## ZrIBr<sub>2</sub> (Ama2), tellurium at the iodine position (Te<sub>I</sub>), 1 out of 8
HSE06+D3(BJ) results
remark: doubtful: the cells may differ in a second way, such as a distortion that only some of them made, so their differences needn't come from the stated change
density of states N(E) averaged over approximately E<sub>F</sub> ± 0.4 eV: 0.092 states/eV per atom

## Ba<sub>2</sub>CdReO<sub>6</sub> (Fm-3m), lutetium at the barium position (Lu<sub>Ba</sub>), 1 out of 8
PBEsol results
density of states N(E) averaged over approximately E<sub>F</sub> ± 0.4 eV: 0.408 states/eV per atom
spin polarisation in the vicinity of the Fermi level: 55.83 %
cell spin magnetic moment: 4.963 μB
largest on-site spin moment: 0.597 μB

## In3GaS4Te2 (Cm), As substituting for S (site 4 of 4), 1 in 12
HSEsol results
density of states N(E) averaged over approximately E<sub>F</sub> ± 0.4 eV: 0.136 states/eV per atom

## BaSrGa<sub>2</sub>Al<sub>2</sub> (P4mm), lithium at the gallium position (Li<sub>Ga</sub>) (site 1 of 2), 1 out of 8
PBEsol results
density of states N(E) averaged over approximately E<sub>F</sub> ± 0.4 eV: 0.441 states/eV per atom

## TaTe<sub>5</sub> (Cmcm)
optB88-vdW results
density of states N(E) averaged over approximately E<sub>F</sub> ± 0.4 eV: 0.460 states/eV per atom

## Ti<sub>4</sub>GeSb<sub>7</sub> (Pm), neutral antimony vacancy (V<sub>Sb</sub>) (site 3 of 7), 24-atom supercell
HSE06 results
density of states N(E) averaged over approximately E<sub>F</sub> ± 0.4 eV: 0.381 states/eV per atom

## CuO (P42/mmc)
vdW-DF results
density of states N(E) averaged over approximately E<sub>F</sub> ± 0.4 eV: 0.566 states/eV per atom

## Cu<sub>2</sub>PdGeSe<sub>4</sub> (I-42m), antimony at the selenium position (Sb<sub>Se</sub>), 1 out of 16
HSE06 results
density of states N(E) averaged over approximately E<sub>F</sub> ± 0.4 eV: 0.244 states/eV per atom

## BaCa<sub>2</sub>Au<sub>2</sub> (I4/mmm), gallium at the gold position (Ga<sub>Au</sub>), 1 out of 10
HSE06 results
density of states N(E) averaged over approximately E<sub>F</sub> ± 0.4 eV: 0.621 states/eV per atom

## Zr4CN3 (P4/mmm), S substituting for C, 1 in 4
HSE06 results
density of states N(E) averaged over approximately E<sub>F</sub> ± 0.4 eV: 0.249 states/eV per atom

## D03 Fe3Ga (Fm-3m), Mg substituting for Fe (next to 8 Fe), 1 in 24
PBEsol results
density of states N(E) averaged over approximately E<sub>F</sub> ± 0.4 eV: 1.052 states/eV per atom
spin polarisation in the vicinity of the Fermi level: -32.20 %
cell spin magnetic moment: 43.89 μB
largest on-site spin moment: 2.440 μB

## RuPdAs (F-43m)
MS-B86bl results
density of states N(E) averaged over approximately E<sub>F</sub> ± 0.4 eV: 0.521 states/eV per atom

## La<sub>2</sub>Pd<sub>2</sub>ZnSn (Pmc2<sub>1</sub>)
HSEsol results
density of states N(E) averaged over approximately E<sub>F</sub> ± 0.4 eV: 0.436 states/eV per atom
mixing energy relative to LaPdZn and LaPdSn in the Pnma structure: 13.33 meV/atom

## Ti<sub>3</sub>VC<sub>2</sub>N<sub>2</sub> (P4/mmm), neutral titanium vacancy (Vac<sub>Ti</sub>) (next to 4 C and 2 N), 32-atom supercell
PBEsol results
density of states N(E) averaged over approximately E<sub>F</sub> ± 0.4 eV: 0.404 states/eV per atom

## ScTe (P6<sub>3</sub>/mmc), bismuth at the scandium position (Bi<sub>Sc</sub>), 1 out of 16
r2SCAN results
density of states N(E) averaged over approximately E<sub>F</sub> ± 0.4 eV: 0.682 states/eV per atom

## TiMnTe<sub>4</sub> (P-3m1), bismuth at the titanium position (Bi<sub>Ti</sub>), 1 out of 4
LDA results
density of states N(E) averaged over approximately E<sub>F</sub> ± 0.4 eV: 0.687 states/eV per atom
spin polarisation in the vicinity of the Fermi level: -25.53 %
cell spin magnetic moment: 11.41 μB
largest on-site spin moment: 3.029 μB

## Ca<sub>2</sub>BiO<sub>4</sub> (Fd-3m)
HSE06 results
density of states N(E) averaged over approximately E<sub>F</sub> ± 0.4 eV: 0.334 states/eV per atom

## RhCoNiAl (I-4m2), gallium at the nickel position (Ga<sub>Ni</sub>), 1 out of 8
PBEsol results
remark: doubtful: the cell's symmetry or starting geometry may have kept it from a lower structure
density of states N(E) averaged over approximately E<sub>F</sub> ± 0.4 eV: 0.941 states/eV per atom
spin polarisation in the vicinity of the Fermi level: -56.34 %
cell spin magnetic moment: 14.23 μB
largest on-site spin moment: 1.168 μB

## perovskite CaMoO<sub>3</sub>, tantalum at the molybdenum position (Ta<sub>Mo</sub>), 1 out of 8
LDA results
density of states N(E) averaged over approximately E<sub>F</sub> ± 0.4 eV: 0.475 states/eV per atom

## Zr<sub>2</sub>Fe<sub>3</sub>Ge (P6<sub>3</sub>/mmc)
r2SCAN results
density of states N(E) averaged over approximately E<sub>F</sub> ± 0.4 eV: 0.500 states/eV per atom
spin polarisation in the vicinity of the Fermi level: -4.63 %
largest on-site spin moment: 2.354 μB

## ScHfMo4 (F-43m)
BEEF-vdW results
density of states N(E) averaged over approximately E<sub>F</sub> ± 0.4 eV: 0.854 states/eV per atom

## Ni<sub>2</sub>CuAl<sub>4</sub> (Cm)
PBEsol results
density of states N(E) averaged over approximately E<sub>F</sub> ± 0.4 eV: 0.420 states/eV per atom

## Nb<sub>2</sub>W<sub>2</sub>S<sub>3</sub>Se<sub>5</sub> (Pm), neutral selenium vacancy (V<sub>Se</sub>) (site 3 of 5), 24-atom supercell
rev-vdW-DF2 results
density of states N(E) averaged over approximately E<sub>F</sub> ± 0.4 eV: 0.441 states/eV per atom

## Ru<sub>2</sub>PtNiAl<sub>4</sub> (P4/mmm)
r2SCAN results
density of states N(E) averaged over approximately E<sub>F</sub> ± 0.4 eV: 0.287 states/eV per atom

## RuAl<sub>5</sub> (I4/mcm), palladium at the ruthenium position (Pd<sub>Ru</sub>), 1 out of 8
r2SCAN results
density of states N(E) averaged over approximately E<sub>F</sub> ± 0.4 eV: 0.383 states/eV per atom

## Ru2In3Pb (Fmmm)
r2SCAN+SOC results
density of states N(E) averaged over approximately E<sub>F</sub> ± 0.4 eV: 0.528 states/eV per atom

## In2SnGeTe4 (P2/m), neutral Ge-on-In antisite (site 2 of 2), 32-atom cell
OFR2 results
density of states N(E) averaged over approximately E<sub>F</sub> ± 0.4 eV: 0.382 states/eV per atom

## Hf<sub>3</sub>TaSe<sub>8</sub> (P-3m1), neutral hafnium vacancy (V<sub>Hf</sub>) (site 2 of 2), 36-atom supercell
MN15-L results
density of states N(E) averaged over approximately E<sub>F</sub> ± 0.4 eV: 0.418 states/eV per atom

## Hf<sub>4</sub>ZnN<sub>2</sub>S (P-6m2)
r2SCAN+rVV10 results
density of states N(E) averaged over approximately E<sub>F</sub> ± 0.4 eV: 0.283 states/eV per atom

## CoNi<sub>7</sub>Ge<sub>4</sub> (Pm), neutral nickel vacancy (V<sub>Ni</sub>) (site 3 of 7), 24-atom supercell
r2SCAN+rVV10 results
density of states N(E) averaged over approximately E<sub>F</sub> ± 0.4 eV: 0.492 states/eV per atom

## YPtGa<sub>4</sub> (Cmcm)
r2SCAN+SOC results
density of states N(E) averaged over approximately E<sub>F</sub> ± 0.4 eV: 0.258 states/eV per atom

## Nb<sub>4</sub>InGaB<sub>2</sub> (P-6m2), neutral boron vacancy (V<sub>B</sub>), 32-atom supercell
rev-vdW-DF2 results
density of states N(E) averaged over approximately E<sub>F</sub> ± 0.4 eV: 0.497 states/eV per atom